{"compound": "tetragonal AgZnAsO4", "space_group": "I-4, No. 82", "method": "PBEsol+D3", "calculated E_gap [eV]": 0.95}
{"compound": "triclinic MgCo4Te2Se3", "space_group": "P1, No. 1", "method": "PBEsol+DMFT", "calculated E_gap [eV]": 0.00}
{"compound": "Al4GeO8", "space_group": "C2/m", "system": "+2% uniaxial strain along [100], other dimensions held", "method": "HSE06", "calculated E_gap [eV]": 5.81}
{"compound": "GaSiP", "space_group": "R3m", "method": "HSE06", "calculated E_gap [eV]": 1.67}
{"compound": "Sc2Al", "space_group": "I4/mmm", "method": "HISS+SOC", "calculated E_gap [eV]": 0.00}
{"compound": "orthorhombic Au2SiSe3", "space_group": "Cmc2_1, No. 36", "method": "DD-r²SCANH", "calculated E_gap [eV]": 2.38}
{"compound": "CaYPS", "space_group": "R3m", "method": "revPBE0", "calculated E_gap [eV]": 1.96}
{"compound": "cubic Rb2BiIO6", "space_group": "Fm-3m, No. 225", "method": "PBEsol+D3(BJ)", "calculated E_gap [eV]": 1.18}
{"compound": "tetragonal titanium niobium nitride (TiNb2N)", "space_group": "P4/nmm, No. 129", "system": "using the HfNb2N cell parameters", "method": "r2SCAN", "calculated E_gap [eV]": 0.00}
{"compound": "monoclinic Cd2Zn2S3Se", "space_group": "Pm, No. 6", "system": "using the Mg2Zn2S3Se cell parameters", "method": "WC", "calculated E_gap [eV]": 1.33}
{"compound": "rhombohedral YNiMnZn intermetallic", "space_group": "R3m, No. 160", "method": "r²SCAN+SOC", "calculated E_gap [eV]": 0.00}
{"compound": "monoclinic AgAl2Se3I", "space_group": "Cm, No. 8", "method": "r²SCAN+D4", "calculated E_gap [eV]": 1.91}